Simulation summary

Task: estimate the AM05 result for a neutral Zn vacancy (site 2 of 2) in CdHg3Zn2Te6 [P3m1] (36-atom cell).
Answer: computed largest spacing between adjacent energy levels near the Fermi level 0.210 eV and computed gap between the highest occupied and lowest unoccupied levels 0.000 eV

Task: estimate the HSE06@PBE result for a neutral missing O atom in tetragonal RbCsO [I4̄m2, tetragonal] (-0.5% biaxial strain in the (001) plane, 24-atom supercell).
Answer: computed largest spacing between adjacent energy levels near the Fermi level 2.054 eV and computed gap between the highest occupied and lowest unoccupied levels 0.565 eV

Task: estimate the r2SCAN+rVV10 result for a Cd dopant on a Ga site (next to 1 Ga and 3 S) in rhombohedral Ga₂SeS [R3m, rhombohedral] (Cd doping level: 25%).
Answer: computed largest spacing between adjacent energy levels near the Fermi level 0.618 eV and computed gap between the highest occupied and lowest unoccupied levels 0.000 eV

Task: estimate the PBEsol result for a Te dopant on a Sb site (next to 4 Al) in monoclinic Al₃GaPSb₂As [Pm, monoclinic] (1 out of 8).
Answer: computed largest spacing between adjacent energy levels near the Fermi level 0.730 eV and computed gap between the highest occupied and lowest unoccupied levels 0.000 eV